| crystal | symmetry | system | method | remark | result |
|---|---|---|---|---|---|
| Pd$_6$TaZn | P4/mmm | 6 GPa | r2SCAN+SOC | - | volume 14.5 Å³/atom |
| SSn | - | two-dimensional structure, fixed SnSe cell | HSE06@PBE | - | computed smallest direct gap 1.972 eV |
| Zr2OsSi2 | C2/m | - | HSE06 | - | bulk modulus 183 GPa |
| In3Se4 | R-3m | at 3 GPa | rVV10 | - | volume 24.9 Å³/atom |
| Ni$_5$PSn | P4/mmm | - | HSE12s+SOC | - | computed band gap 0.00 eV |
| Zr2FeRh | P4/mmm | - | r2SCAN | - | density of states within about 0.2 eV of the Fermi level 0.579 states/eV per atom; mean Fermi velocity 4.214 10⁵ m/s; spin polarisation near the Fermi level 37.59 %; largest spin moment on one atom 1.766 μB; energy relative to the Cmmm structure -12.26 meV/atom |
| KIn2TiCl6 | R3 | - | PET-OMat-S (machine-learned potential) | - | elastic constant C44 5.74 GPa; Poisson's ratio (Hill average) 0.398; longitudinal speed of sound in a polycrystal 2.529 km/s; transverse speed of sound in a polycrystal 1.042 km/s; elastic Debye temperature 111.3 K |
| NbO$_5$V | Cc | under uniaxial strain of +3% in the [010] direction | PBEsol | - | hole mass (harmonic mean over directions) 2.265 m_e; energy relative to the unstrained cell 4.216 meV/atom; uniaxial stress, positive in tension 4.346 GPa |
| Ga$_{10}$NbNi$_2$TaTi$_2$ | I4/mmm | - | SevenNet-l3i5 (machine-learned potential) | without LO-TO splitting | highest zone-center phonon 246 cm-1 |
| MoO$_{18}$Pb$_6$W$_3$ | R3 | - | PBEsol | - | electron effective mass 1.16 m_e |
| CoNi2InSb | P3m1 | - | r2SCAN+rVV10 | - | computed band gap 0.00 eV |
| Ag$_4$CuIn$_3$ | P3m1 | (11-20) in-plane biaxial strain of +1.6% | PBEsol | - | computed band gap 0.00 eV |